With r2SCAN, we obtain for V_O–2H complex near the interface of a-HfO2 on a-InGaZn4O7 (in the amorphous HfO2, 1.8 Å away from interface 1) (remark: one site in one model; one charge is only metastable; the passivant doesn't stay bonded at the defect; the same calculation in HSE06 missed its lab check) an E_t − E_v (+4/+2), a-InGaZn4O7 of 2.13 eV.
With TASK, we obtain for Hf on Zn's site with added H near the interface of amorphous Al2O3 on amorphous InGaZn4O7 (2.3 Å into the amorphous InGaZn4O7 from interface 1) (remark: one site in one model; a metastable level in HSE06; the same calculation in HSE06 missed its lab check) an E_t − E_v (+2/+1), a-InGaZn4O7 of 1.16 eV.